InCuBe2S4 (space group I-42m) was studied in PET-MAD-S 1.6 (machine-learned potential), where its elastic constant C44 equals 54.47 GPa, its Poisson's ratio (Hill average) equals 0.292, its longitudinal speed of sound in a polycrystal equals 5.979 km/s, its transverse speed of sound in a polycrystal equals 3.241 km/s and its elastic Debye temperature equals 414.4 K.